Calculated properties

amorphous oxide with a metal composition of In:Ga:Zn = 2:3:1, O atom (neighbours Ga at 1.87 Å (which has 4 O), Ga at 1.91 Å (3 O), In at 2.24 Å (6 O); 5.46 Å from the defect) at an O vacancy holding one H (charge 0; as H on metal; the missing O was bonded to 1 In, 2 Ga and 1 Zn; nearest metals Ga at 1.8 Å, Ga at 2.2 Å, In at 2.4 Å, Zn at 2.9 Å and Ga at 3.6 Å); HSE06 on r2SCAN geometries (remark: not checked against measurements; a learned potential made the glass; it may ionize in a larger cell; this form is never the stable one in HSE06); Fermi contact coupling A<sub>iso</sub> of ¹⁷O -94.0 MHz; ¹⁷O HFC tensor principal value of least magnitude -85.0 MHz; ¹⁷O hyperfine coupling A<sub>yy</sub> (intermediate-magnitude principal value) -85.0 MHz; largest-magnitude principal component of the oxygen-17 hyperfine interaction -111 MHz
amorphous ternary oxide containing gallium and zinc in a mole ratio of 5 to 1, O atom (neighbours Ga at 1.86 Å (which has 3 O), Ga at 1.88 Å (5 O), Ga at 1.96 Å (5 O); 3.44 Å from the defect) at an O vacancy holding one H (charge 0; as H on metal; the missing O was bonded to 3 Ga and 1 Zn; nearest metals Ga at 1.6 Å, Ga at 1.9 Å, Ga at 2.0 Å, Zn at 2.6 Å and Ga at 3.5 Å); r2SCAN meta-GGA (remark: not checked against measurements; a learned potential made the glass; this form is never the stable one in HSE06); Fermi contact coupling A<sub>iso</sub> of ¹⁷O -69.2 MHz; ¹⁷O HFC tensor principal value of least magnitude -59.7 MHz; ¹⁷O hyperfine coupling A<sub>yy</sub> (intermediate-magnitude principal value) -60.0 MHz; largest-magnitude principal component of the oxygen-17 hyperfine interaction -88.1 MHz
amorphous ternary oxide containing gallium and zinc in a mole ratio of 1 to 2, O atom (neighbours Ga at 1.83 Å (which has 4 O), Zn at 1.93 Å (3 O), Zn at 2.05 Å (4 O); 3.37 Å from the defect) at an O vacancy with one H 2.9 Å away (charge 0; as H on metal; the missing O was bonded to 1 Ga and 3 Zn; the metals nearest to the vacant site are Zn at 1.7 Å, Zn at 1.9 Å, Ga at 3.4 Å, Zn at 3.4 Å and Ga at 3.6 Å); r2SCAN meta-GGA (remark: not checked against measurements; a learned potential made the glass; this form is never the stable one in HSE06); Fermi contact coupling A<sub>iso</sub> of ¹⁷O -33.3 MHz; ¹⁷O HFC tensor principal value of least magnitude -27.2 MHz; ¹⁷O hyperfine coupling A<sub>yy</sub> (intermediate-magnitude principal value) -27.4 MHz; largest-magnitude principal component of the oxygen-17 hyperfine interaction -45.2 MHz